At the hybrid DFT (HSE06) level, PtAl₄ in I4/mmm, #139 shows a theoretical band gap Eg of 0.00 eV.
According to HISS, Ca₂NiPd in Immm, #71 has a theoretical band gap Eg of 0.00 eV.